DFT results

[LDA] boron nitride, film, in (110) orientation,, roughly 8 angstroms thick: ionization energy = 6.90 eV
[LDA] HfZr4CN4 (space group C2/m), neutral missing zirconium atom (VZr) (next to 6 N), simulation box of 30 atoms: mean outward shift of the defect site's first shell of neighbours = 0.093 Å, largest shift of a host atom = 0.108 Å
[PBE] BiSeI (space group Pnma), (010) surface, 8.4 Å film: ionization energy = 5.74 eV; vs experimental value: BiSeI (Pnma): ionisation energy = 6.3 eV (approximate; BiOI contamination observed on sample surface)
[PW91] PbSiC2 (space group R3m), antimony dopant on a lead site (SbPb), 1 in every 7, with -1% equibiaxial strain parallel to (0001) in the ordered crystal's frame (remark: doubtful: it includes the strain energy of another functional's geometry): substitution energy = -0.64 eV
[PBEsol] ordered Zr0.5Ti0.5Si(100) (space group Pmn2_1), d_slab = 3.7 Å: work function = 4.09 eV
[PBEsol] Co3Ga intermetallic (space group P6_3/mmc), (0001) face, d_slab = 6.1 Å: density of states within about 0.2 eV of the Fermi level = 1.292 states/eV per atom, spin polarisation near the Fermi level = -68.61 %, largest spin moment on one atom = 1.540 μB
[HSE06@PBE] silver diphosphide(001) (space group P2_1/c), d_slab = 14.2 Å (remark: doubtful: the step to a band edge, which was taken from another method's bands, may not hold here): ionization energy = 5.48 eV
[PBE] GeSi3C3Sn (space group P3m1): lattice constant a = 3.387 Å, lattice constant c = 11.51 Å
[PBE] titanium tantalum aluminum carbide Ti2TaAlC2 (space group P6_3mc) (remark: doubtful: it includes the strain energy of another functional's geometry): formation energy = -0.80 eV per atom
[rev-vdW-DF2] PtSTe (space group P-3m1), bismuth dopant on a tellurium site (BiTe), substituted fraction x = 1/8: substitution energy = 0.22 eV
[PBE0@PBE] ordered Mg0.5Zn0.5Se (space group P3m1): calculated widest gap near the Fermi level = 3.356 eV, calculated gap between filled and empty levels = 3.356 eV
[PBEsol] Ga5P4As (space group Cm), (010) surface, 3.9 Å film: electron affinity = 3.80 eV